Calculated properties

| Crystal | Functional | Remark | Internal C-Si bond length of the adsorbate [Å] | Internal Si-H bond length of the adsorbate [Å] |
|---|---|---|---|---|
| SiH<sub>2</sub>(CH<sub>3</sub>)<sub>2</sub>/Co(0001) adsorption system | rev-vdW-DF2 | some starts fell apart, so it may be short-lived | 1.88 | 1.50 |